Calculated properties

| formula | symmetry | case | functional | remark | result |
|---|---|---|---|---|---|
| PdO2 | P42/mnm | at 4 GPa | DFT (r2SCAN) | - | density of states within about 0.2 eV of the Fermi level 0.676 states/eV per atom |
| tetragonal ThGeSe | No. 139 | -2.4% uniaxial strain along [100] | SCAN | - | density of states within about 0.2 eV of the Fermi level 0.150 states/eV per atom |
| FeSi-type RhSn | - | +1% uniaxial strain along [110], other dimensions held | DFT (PBEsol) | doubtful | density of states within about 0.2 eV of the Fermi level 0.254 states/eV per atom |
| rhombohedral ZrTaHf2N4 | No. 166 | - | DFT (PBE) | - | density of states within about 0.2 eV of the Fermi level 0.352 states/eV per atom |
| orthorhombic RuCo | No. 65 | - | DFT (LDA) | - | density of states within about 0.2 eV of the Fermi level 1.699 states/eV per atom; mean Fermi velocity 3.054 10⁵ m/s; spin polarisation near the Fermi level -28.51 %; largest spin moment on one atom 1.375 μB |
| hexagonal W2AlN | No. 194 | -3% biaxial strain in the (11-20) plane | DFT (r2SCAN) | - | density of states within about 0.2 eV of the Fermi level 0.460 states/eV per atom |
| tetragonal YCo2Si2 | No. 139 | - | DFT (PBE) | - | density of states within about 0.2 eV of the Fermi level 0.541 states/eV per atom |
| BaHfGeCl | R3m | - | PW91 | - | density of states within about 0.2 eV of the Fermi level 0.623 states/eV per atom; mean Fermi velocity 3.458 10⁵ m/s |
| tetragonal Y2PCl3 | No. 123 | -4.5% biaxial strain in the (100) plane, other dimensions held | DFT (PBE) | - | density of states within about 0.2 eV of the Fermi level 0.202 states/eV per atom; energy relative to the unstrained cell 63.26 meV/atom; mean in-plane stress, positive in tension -9.425 GPa |
| tetragonal WCrO6 | No. 123 | - | DFT (PBE) | - | density of states within about 0.2 eV of the Fermi level 0.399 states/eV per atom; spin polarisation near the Fermi level -31.27 %; largest spin moment on one atom 0.212 μB |
| MoSi2-type Hf2Cu | I4/mmm | +1.6% biaxial strain in the (001) plane | vdW-DF-C09 | - | density of states within about 0.2 eV of the Fermi level 0.555 states/eV per atom; mean Fermi velocity 3.948 10⁵ m/s; energy relative to the unstrained cell 5.322 meV/atom; mean in-plane stress, positive in tension 2.761 GPa |
| monoclinic TaVF | No. 8 | - | DFT (LDA) | - | density of states within about 0.2 eV of the Fermi level 0.519 states/eV per atom; mean Fermi velocity 3.700 10⁵ m/s |
| rhombohedral Au6HgSn | No. 166 | - | DFT (PBE) | - | density of states within about 0.2 eV of the Fermi level 0.276 states/eV per atom |
| rock-salt ZnS | - | - | WC | - | density of states within about 0.2 eV of the Fermi level 0.255 states/eV per atom; mean Fermi velocity 3.577 10⁵ m/s |
| trigonal PdPt2 | No. 164 | - | DFT (PBEsol) | doubtful | density of states within about 0.2 eV of the Fermi level 1.794 states/eV per atom |
| hexagonal Ag3Sb | No. 187 | +1% biaxial strain in the (0001) plane | DFT (PBEsol) | doubtful | density of states within about 0.2 eV of the Fermi level 0.356 states/eV per atom; mean Fermi velocity 9.505 10⁵ m/s |
| trigonal NbSbCl | No. 156 | - | vdW-DF2 | - | density of states within about 0.2 eV of the Fermi level 0.750 states/eV per atom; mean Fermi velocity 3.394 10⁵ m/s |
| HfV2TiSi4 | R3m | - | DFT (r2SCAN) | - | density of states within about 0.2 eV of the Fermi level 0.692 states/eV per atom |
| Cd2PdIn | F-43m | - | r²SCAN+SOC | - | density of states within about 0.2 eV of the Fermi level 0.230 states/eV per atom; mean Fermi velocity 12.92 10⁵ m/s |
| trigonal YBr | No. 164 | - | r²SCAN+D3(BJ) | - | density of states within about 0.2 eV of the Fermi level 1.379 states/eV per atom; mean Fermi velocity 2.018 10⁵ m/s |
| WMoN2 | Pmm2 | - | DFT (r2SCAN) | - | density of states within about 0.2 eV of the Fermi level 0.526 states/eV per atom; mean Fermi velocity 5.545 10⁵ m/s |
| orthorhombic PdAuSn8 | No. 21 | -2.25% biaxial strain in the (001) plane | rSCAN | - | density of states within about 0.2 eV of the Fermi level 0.349 states/eV per atom |
| MgHg2N2 | P-3m1 | - | RPBE | - | density of states within about 0.2 eV of the Fermi level 0.449 states/eV per atom |
| rhombohedral RuCo3Si4 | No. 146 | -1% biaxial strain in the (0001) plane | DFT (LDA) | - | density of states within about 0.2 eV of the Fermi level 0.689 states/eV per atom; spin polarisation near the Fermi level -12.68 %; largest spin moment on one atom 0.130 μB |